First-principles data

α-cristobalite SiO2(101) slab bearing 4.9 single silanols (≡Si-OH) per square nanometer of surface, band of the O-H stretch of weakly hydrogen-bonded OH bonded to B (one mode per cell) at the reacting site before the step B-O-H* + HfCl4 → B-O-HfCl3* + HCl (earlier: BCl3 binds at O-H and loses Cl as HCl, then H2O replaces the grafted group's Cl with OH, releasing HCl (twice)), 1.6 nm² supercell by rev-vdW-DF2 (remark: such values missed their lab check in r2SCAN+rVV10) => harmonic vibrational frequency 3599 cm-1
rhombohedral LAO (#167), Hf_Al–N_O complex, charge +2, C1 symmetry, local vibrational mode: the only one found about its light atoms by HSE06 at r²SCAN's lattice (remark: its lab check passed, but had no case like this) => harmonic frequency 947 cm-1
clean α-Al2O3(0001) surface, band of the Mo-O stretch of O bonded to two Al and Mo (mixed with the skeletal bend at Al bonded to six O; one mode per cell) at the reacting site after the step MoF6 → MoF5* + F*, 1.4 nm² supercell by rev-vdW-DF2 (remark: such values missed their lab check in r2SCAN+rVV10; the product may have lower forms) => harmonic vibrational frequency 773 cm-1
amorphous InGaZnO4 with 6.9 OH per nm², band of the Ga-O stretch of OH bonded to Ga (the higher in wavenumber of 2 such; one mode per cell) at the reacting site before the step O-H* + O-AlMe2* → (O)2AlMe* + CH4 (earlier: AlMe3 monomer binds at O-H and loses Me as CH4), 1.2 nm² cell by PBEsol (remark: such values missed their lab check in r2SCAN+rVV10; one small patch, and a learned potential made the glass) => harmonic vibrational frequency 655 cm-1
hydroxylated monoclinic HfO2(-111) slab carrying 2.3 bridging and 2.3 terminal OH groups per square nanometer, band of the O-H stretch of hydrogen-bonded OH bonded to two Hf (one mode per cell) at the reacting site before the step OH* + MeSO3H → O3SMe* + H2O, 1.3 nm² supercell by PBEsol (remark: such values missed their lab check in r2SCAN+rVV10) => harmonic vibrational frequency 2687 cm-1
clean Rh(111) surface, band of the antisymmetric C-H stretch of CH3 bonded to C (one mode per cell) at the reacting site before the step Et* + H* → C2H6 (earlier: C2H6 dissociates at a bond to H), 1.0 nm² supercell by PBEsol (remark: such values missed their lab check in r2SCAN+rVV10) => harmonic vibrational frequency 3036 cm-1
wurtzite gallium nitride (#186), B_Ga–N_i complex, charge -1, Cs symmetry, local vibrational mode: the 2nd highest of 10, shared by the defect's N and B by r2SCAN => harmonic frequency 900 cm-1, harmonic local-mode frequency with boron-10 substituted for the defect's boron-11 atom 909 cm-1, harmonic LVM frequency (defect nitrogen as ¹⁵N instead of ¹⁴N) 890 cm-1, vibrational frequency in the harmonic approximation with an N at 1.48 Å from the defect's N labeled as ¹⁵N rather than ¹⁴N 892 cm-1
1 ML Ge/Si(001)-2×1, otherwise clean, band of the twist of SiH2 bonded to two Ge (one mode per cell) at the reacting site before the step SiH2* → SiH* + H* (bridging neighbouring atoms of two dimers in one row (Ge and Ge)), 2.4 nm² supercell by r²SCAN+rVV10 => harmonic vibrational frequency 577 cm-1, vibrational wavenumber in the harmonic approximation with hydrogen exchanged for deuterium 411 cm-1
saturated AlN(10-10) with one Al–NH2 bond per topmost Al and one N–H bond per topmost N, band of the N-C stretch of CH2 bonded to C and N (mixed with the N-C stretch of CH3 bonded to N; 2 modes per cell) at the reacting site after the step N-H* + Hf(NEtMe)4 → N-Hf(NEtMe)3* + HNEtMe, 0.9 nm² supercell by PBEsol (remark: the product may have lower forms) => intensity-weighted average harmonic wavenumber 1146 cm-1
Ru(0001) with 0.25 ML of O in hcp hollows, (2×2), band of the bend of CH bonded to two C and Ru (mixed with the C-C stretch of CH bonded to two C and Ru; the 2nd highest in wavenumber of 7 such; 2 modes per cell) at the reacting site after the step RuCp2 → Ru(C5H5)* + C5H5*, 1.0 nm² supercell by rev-vdW-DF2 (remark: such values missed their lab check in r2SCAN+rVV10; another conformer than in r2SCAN+rVV10; the product may have lower forms) => intensity-weighted average harmonic wavenumber 1350 cm-1
Ir(111), with a quarter layer of O in fcc hollows (2×2), band of the bend of CH bonded to two C and Ru (mixed with the skeletal bend at CH bonded to two C and Ru; the 6th highest in wavenumber of 7 such; 11 modes per cell) at the reacting site after the step RuCp2 → C10H9Ru* + H* (RuCp2 dissociates at a C-H bond of a ring), 1.0 nm² cell by PBEsol (remark: such values missed their lab check in r2SCAN+rVV10; the product may have lower forms) => intensity-weighted average harmonic wavenumber 831 cm-1
H-covered In0.5Ga0.5P(001)-2×2, gain peak (mostly the antisymmetric C-H stretch of CH3 bonded to Zn) in the infrared difference spectrum (after less before, reacting groups only, field normal to the surface, 20 cm-1 line width) of the step Zn(CH3)2(g) + H* → ZnCH3* + CH4(g) (at a surface P atom; with one H on each dimer), 1.3 nm² cell by r²SCAN+rVV10 (remark: the product may have lower forms) => harmonic vibrational frequency 3113 cm-1
β-silicon carbide, B_Si–C_Si complex, 3C polytype, charge +1, Cs symmetry, local vibrational mode: the 6th highest of 6, mostly of atoms other than the defect's C and B, in a phonon gap by r2SCAN (remark: its lab check passed, but had no case like this; the structure may be metastable in r2SCAN) => harmonic frequency 670 cm-1, harmonic local-mode frequency with boron-10 substituted for the defect's boron-11 atom 672 cm-1
2H-molybdenum disulphide (#194), F_S–O_S complex, 2H polytype, at the measured lattice, charge -1, Cs symmetry, local vibrational mode: the 2nd highest of 4 by RPBE (remark: may lie within the host's longitudinal optical band) => harmonic frequency 483 cm-1
diamond-cubic germanium (#227), Sb_Ge–O_i complex, at the measured lattice, charge +1, C1 symmetry, local vibrational mode: the 2nd highest of 2 by r2SCAN => harmonic frequency 442 cm-1, vibrational wavenumber in the harmonic approximation using a cell with 64 sites and a single k point 439 cm-1, harmonic frequency ω with the defect oxygen atom labeled as ¹⁸O instead of ¹⁶O 428 cm-1
rutile germania, As_Ge–N_O complex, charge 0, Cs symmetry, local vibrational mode: the only one by r2SCAN (remark: its lab check passed, but had no case like this) => harmonic frequency 974 cm-1, harmonic LVM frequency (defect nitrogen as ¹⁵N instead of ¹⁴N) 947 cm-1, harmonic LVM frequency (one oxygen close to the defect as ¹⁸O instead of ¹⁶O) 970 cm-1
β-Si3N4(0001) with 6.0 NH2 and 6.0 NH per nm², band of the rock of NH2 bonded to Si (the lower in wavenumber of 2 such; one mode per cell) at the reacting site after the step Ru(chd)(CO)3 → Ru(chd)(CO)2* + CO (chd = 1,3-cyclohexadiene), 1.5 nm² cell by rev-vdW-DF2 (remark: such values missed their lab check in r2SCAN+rVV10; the product may have lower forms) => harmonic vibrational frequency 822 cm-1
monoclinic zirconium dioxide, Cl_O–H_i complex, charge -1, at a 3-fold site of O, C1 symmetry, local vibrational mode: the 2nd highest of 3 by r2SCAN => harmonic frequency 1141 cm-1, vibrational wavenumber in the harmonic approximation using a cell with 72 sites and a single k point 1162 cm-1, harmonic vibrational frequency of the deuterated defect (H → D) 826 cm-1
2H-tungsten diselenide (#194), N_Se–V_Se complex, 2H polytype, at the measured lattice, charge -1, C1 symmetry, local vibrational mode: the 3rd highest of 4 by RPBE (remark: the ground state's spin is unsure) => harmonic frequency 520 cm-1
zinc-blende indium phosphide, point defect P_i, charge 0, Cs symmetry, local vibrational mode: the 2nd highest of 3 found about its light atoms, in a phonon gap by PBEsol at r²SCAN's lattice (remark: its lab check passed, but had no case like this) => vibrational wavenumber in the harmonic approximation using a cell with 64 sites and a single k point 270 cm-1
hexagonal La2O3 (P-3m1), N on O's site next to a vacancy of La, charge +1, at a 4-fold site of O, C1 symmetry, local vibrational mode: the 2nd highest of 3, an asymmetric O-N-O stretch by PBEsol at r²SCAN's lattice (remark: its lab check passed, but had no case like this) => harmonic frequency 849 cm-1
C (Fd-3m), As on C's site next to interstitial C, charge -1, Cs symmetry, further mode above the host's phonon bands: the 3rd highest of 3 calculated, largest on a C with 4 C as neighbours by r2SCAN (remark: the defect has a further local mode, which wasn't calculated) => harmonic frequency 1413 cm-1
cubic boron nitride, C_N–V_N complex, charge +1, Cs symmetry, local vibrational mode: the only one, mainly a stretch of B-C by RPBE at r²SCAN's lattice (remark: may lie within the host's longitudinal optical band) => harmonic frequency 1343 cm-1